Computed values

zinc oxide, substitutional Pd impurity at the Zn site (Pd_Zn), charge state +1, 3 unpaired electrons, free-carrier scattering neglected, defect concentration 1 × 10²⁰ cm⁻³ / PBEsol (partly with r2SCAN force constants) + T-matrix and Boltzmann transport (remark: the same calculation in r2SCAN missed its lab check on dopants that give free carriers; the defect's scattering is probably a little low; leaves out scattering by the defect's spin or reorientation) / mean phonon-defect scattering rate at 1.5 THz (force-constant perturbation only) 4.3 ns⁻¹ / mean phonon-defect scattering rate at 2 THz (force-constant perturbation only) 52 ns⁻¹ / mean phonon-defect scattering rate at 3 THz (force-constant perturbation only) 40 ns⁻¹ / mean phonon-defect scattering rate at 4 THz (force-constant perturbation only) 36 ns⁻¹
monoclinic gallium oxide, substitutional K impurity at the Ga site (K_Ga), octahedrally coordinated Ga site, q = -2, defect density 1e20 cm⁻³, without phonon-carrier scattering / HSE06 (partly with r2SCAN force constants) + T-matrix and Boltzmann transport (remark: the same calculation in r2SCAN missed its lab check on dopants that give free carriers; the defect's scattering is probably a little low) / mean phonon-defect scattering rate at 1.5 THz (force-constant perturbation only) 4.5 ns⁻¹ / mean phonon-defect scattering rate at 2 THz (force-constant perturbation only) 33 ns⁻¹ / mean phonon-defect scattering rate at 3 THz (force-constant perturbation only) 95 ns⁻¹ / mean phonon-defect scattering rate at 4 THz (force-constant perturbation only) 120 ns⁻¹ / mean phonon-defect scattering rate at 6 THz (force-constant perturbation only) 96 ns⁻¹
diamond (carbon), Ti at a substitutional site (Ti_C), net charge -1, 1 unpaired e⁻, 1E20 defects/cc, free-carrier scattering omitted / r2SCAN + T-matrix and Boltzmann transport (remark: this method missed its lab check on dopants that give free carriers; leaves out scattering by the defect's spin or reorientation; rough, as its electronic state depends on the k-points) / mean phonon-defect scattering rate at 4 THz (force-constant perturbation only) 2.0 ns⁻¹ / mean phonon-defect scattering rate at 6 THz (force-constant perturbation only) 17 ns⁻¹ / mean phonon-defect scattering rate at 8 THz (force-constant perturbation only) 360 ns⁻¹ / mean phonon-defect scattering rate at 12 THz (force-constant perturbation only) 160 ns⁻¹ / mean phonon-defect scattering rate at 16 THz (force-constant perturbation only) 210 ns⁻¹ / mean phonon-defect scattering rate at 24 THz (force-constant perturbation only) 120 ns⁻¹
aluminum antimonide, interstitial Cu atom (Cu_i), 1×10²⁰ cm⁻³ of defects in the +1 charge state, neglecting phonon-carrier scattering / PBEsol (partly with r2SCAN force constants) + T-matrix and Boltzmann transport (remark: the same calculation in r2SCAN missed its lab check on dopants that give free carriers; the defect's scattering is probably a little low; rough, as an atom is too loosely held to be harmonic) / mean phonon-defect scattering rate at 0.5 THz (force-constant perturbation only) 0.014 ns⁻¹ / mean phonon-defect scattering rate at 1 THz (force-constant perturbation only) 0.45 ns⁻¹ / mean phonon-defect scattering rate at 1.5 THz (force-constant perturbation only) 18 ns⁻¹ / mean phonon-defect scattering rate at 2 THz (force-constant perturbation only) 39 ns⁻¹ / mean phonon-defect scattering rate at 3 THz (force-constant perturbation only) 32 ns⁻¹